Simulation summary

Calculations on a (110) film of NiAl (about 14 Å thick) with PBE yield a lattice constant a of 2.893 Å, a lattice constant b of 4.091 Å, an average nearest-neighbour interatomic distance of 2.479 Å and a vertical distance between the top and bottom atoms of 12.45 Å.
With PBEsol, we obtain for a N substitutional on C (site 1 of 2) in Hf2TiC3 (Immm) (16.7% N-doped) a lattice constant a of 3.185 Å, a lattice constant b of 4.497 Å, a unit-cell edge length c of 9.536 Å, a mean dopant-site bond length (CN = 6) of 2.252 Å and a change in average atomic volume of -1.018 %.
With r2SCAN, we obtain for Hf2ZrNbN4 (Cmmm) a lattice constant a of 6.375 Å, a lattice constant b of 9.034 Å and a unit-cell edge length c of 3.191 Å.
With r2SCAN, we obtain for InGa2As2Sb (P3m1) a lattice constant a of 4.214 Å, a unit-cell edge length c of 10.44 Å, a mass density of 5.439 g/cc, an average nearest-neighbour interatomic distance of 2.549 Å and a minimum distance between any two atoms of 2.467 Å.
As measured, Al (cubic, Fm-3m) has a density of 2.7 g/cm³ (293 K). Calculations on hexagonal close-packed aluminum with PBE yield a lattice constant a of 2.855 Å, a unit-cell edge length c of 4.701 Å, a mass density of 2.701 g/cc, an average nearest-neighbour interatomic distance of 2.855 Å and a minimum distance between any two atoms of 2.855 Å.
Calculations on HgCdSTe (P-4m2) with r2SCAN yield a lattice constant a of 4.426 Å and a unit-cell edge length c of 12.38 Å.
With PBEsol, we obtain for Sn substituting for Al in In3Al3SbP2As3 (P31m) (1 in 9) a lattice constant a of 7.262 Å, a unit-cell edge length c of 6.832 Å, a mean dopant-site bond length (CN = 4) of 2.696 Å and a change in average atomic volume of 1.870 %.
With PBE, we obtain for a Sc substitutional on Lu in LaLuO3 (lanthanum lutetium oxide) (P3m1) (substituted fraction x = 1/6) a lattice constant a of 3.756 Å, a unit-cell edge length c of 5.998 Å, a mean dopant-site bond length (CN = 4) of 2.075 Å and a change in average atomic volume of -0.428 %.
When BiBr3 (P21/c) is measured, the density is 5.69 g/cm³. With PBE+D3(BJ), we obtain for BiBr3 (bismuth bromide) (P-31m) a lattice constant a of 7.134 Å, a unit-cell edge length c of 6.416 Å, a mass density of 5.269 g/cc, an average nearest-neighbour interatomic distance of 2.889 Å and a mean interlayer d-spacing of 6.416 Å.
With PBE, we obtain for HfZr2N3 (P-3m1) a lattice constant a of 3.178 Å and a unit-cell edge length c of 16.45 Å.
Calculations on ordered Cd0.5Hg0.5S (P3m1) with PBEsol yield a lattice constant a of 4.149 Å and a unit-cell edge length c of 6.745 Å.
With PBEsol, we obtain for an Au substitutional on Co in HfCoNiSi2 (I-4m2) (20% Au-doped) a lattice constant a of 3.723 Å, a unit-cell edge length c of 9.718 Å, a mean dopant-site bond length (CN = 4) of 2.403 Å and a change in average atomic volume of 2.826 %.